formula	space group	system	method	result
antifluorite K2Te	-	neutral Te vacancy, periodic cell with 24 atoms	LDA	calculated largest energy gap near the Fermi level 1.352 eV; calculated HOMO-LUMO gap 0.487 eV
Al2 As2 Ga1 P1	Imm2, No. 44	(010)-oriented surface, 18.0 Å thick layer	PBE+D3(BJ)	surface energy 1.01 J/m²
Nb1 O4 Y1	P2/c, No. 13	(001)-oriented surface, 7.9 Å thick layer	LDA	electron affinity (EA) 3.79 eV
ordered Sn0.25Si0.75	Pmma, No. 51	(100)-oriented surface, 7.9 Å layer with hydrogen surface passivation	PET-OMAD-S (machine-learned potential)	surface energy referenced to the bulk and molecular H2 0.146 J/m²
L12 Fe3Pt	Pm-3m, No. 221	-	LDA (VWN)	calculated energy band gap 0.00 eV
PdS2	Pbca	Rh substituting for Pd, 1 in 8	PBE+D3(BJ)	electronic DOS in a window of about ±0.4 eV centered on the Fermi energy 0.588 states/eV per atom
PbSi5C6	Cm	-	PET-MAD-S 1.6 (machine-learned potential)	Debye characteristic temperature from elastic data 782.7 K
Ni2GaAl	Fm-3m	Zn substituting for Al, 1 in 8	r²SCAN	electronic DOS in a window of about ±0.4 eV centered on the Fermi energy 0.450 states/eV per atom